First-principles data

compound, system, functional, remark, result
bare Ru(0001), "C atom (in C4H4S; bonded to H, C and S, and to Ru of the surface) of reacted thiophene (rearranged), coverage 0.99 per nm²", r2SCAN+rVV10, other products may be lower, internuclear distance of the carbon-hydrogen bond 1.09 Å; d_C-C 1.42 Å; internuclear distance of the carbon-sulfur bond 1.79 Å; adsorbate–surface C–Ru bond length 2.16 Å; Δz above the uppermost heavy atom of the adsorbate-free surface 2.2 Å
formation of Hf(OH)4 and Zr(OH)4 from H2O and Zr(OH)3(OHf(OH)3) in an aqueous medium, "undissociated molecules at 1 mol/L in pure water, no explicit solvent", r2SCAN-D4/SMD//B3LYP-D4, checked against only a few measurements, ΔG of reaction (25 °C) 5.6 kJ/mol
In2O3 (amorphous), "In atom (neighbours O at 2.06, 2.13, 2.13, 2.23 and 2.51 Å; H at 1.79 Å; nearest metal In at 3.16 Å; 1.79 Å from the defect) at interstitial H (charge -1; as H on metal; nearest metals In at 1.8 Å, In at 1.9 Å, In at 2.8 Å, In at 2.9 Å and In at 3.5 Å)", r2SCAN ΔSCF, "not checked against measurements; a learned potential made the glass; usually not the lowest form at this charge; without the cell's charged background, about 0.2 eV higher per unit of positive charge", ΔEB(In 3d) with respect to the pristine-film In average -0.26 eV
an isolated pair of neutral Cu and I atoms, "lowest electronic state found, classical scattering by the repulsive part of the potential, by centre-of-mass energy", scalar-relativistic CCSD(T), not checked against measurements, transport cross section at 100 eV 4.32 Å²; transport cross section at 300 eV 2.82 Å²; transport cross section at 1000 eV 1.58 Å²
hydrogenated amorphous silicon carbonitride (SiCN:H) with 21% H (modelled as Si46N32C26H28), "reaction Si-H + NH3 → Si-NH2 + H2 of one molecule with one Si-H bond, at one 1.49 Å bond picked for a low transition state, with the attacked Si bonded to 1 H and 3 N, and the leaving H to 1 Si", transition-state theory on r2SCAN+rVV10, not checked against measurements; the glass is a bond-switching model; other bonds change too; this glass's gap and easiest reactions may be those of defects; the highest of 2 saddles; no tunnelling or back reaction, "lg k at 400 °C (rate constant k in s⁻¹, reactant molecule already beside the bond) 4.6; log10(r/s⁻¹) for the per-bond rate r at 400 °C and an equilibrium gas pressure of 1 bar 1.1; lg k at 900 °C (rate constant k in s⁻¹, reactant molecule already beside the bond) 7.5; log10(r/s⁻¹) for the per-bond rate r at 900 °C and an equilibrium gas pressure of 1 bar 2.7"
4H-SiC, "indium at the silicon position, on the 2b site with 4 C neighbours at a mean 1.89 Å, in the growth that favours it most, with chemical potentials relative to the elements of 0 eV for In and -0.59 eV for Si", r2SCAN with HSE06 band edges, a lower state may be missing; not checked against measurements, defect formation energy at the valence band maximum (q = -1) 4.71 eV; defect formation energy at mid-gap 3.14 eV
"m-Hf0.5Zr0.5O2 (111) slab in vacuum (P21/c, 5 cation layers)", "Hf and Zr in alternate planes, at +1.5% biaxial strain, bare", r2SCAN+rVV10, not checked against measurements, "ECN of cation layer 1 from each surface, averaged over the two sides 5.45; ECN of cation layer 2 from each surface, averaged over the two sides 6.7; ECN of cation layer 3 from each surface, averaged over the two sides 6.7"
bare Mo(110) surface, "reaction Hf(NMe2)4 → Hf(NMe2)3* + NMe2* (Hf(NMe2)4 = tetrakis(dimethylamido)hafnium) at a full inhibitor layer of ethanol (bound by EtOH → C2H5O* + ½ H2; 5.9 per nm²), 1.54 nm² cell, gas at 10 Pa", transition-state theory on rev-vdW-DF2//r2SCAN+rVV10, "not checked against measurements; a product has no bond to the surface, and might desorb; the product can fall back, so it assumes a further step that takes 1 s; with estimated vibrations", "base-10 logarithm of the per-site net rate in s⁻¹ at 150 °C, assuming no competing reactions -39.8; base-10 logarithm of the per-site net rate in s⁻¹ at 250 °C, assuming no competing reactions -35.9; base-10 logarithm of the per-site net rate in s⁻¹ at 350 °C, assuming no competing reactions -33.2"